## HfSn3S5Se3 in Pm, isolated sheet, 1-layer
SCAN+rVV10 results
remark: doubtful: it includes the strain energy of another functional's geometry
formation energy: -0.7 eV per atom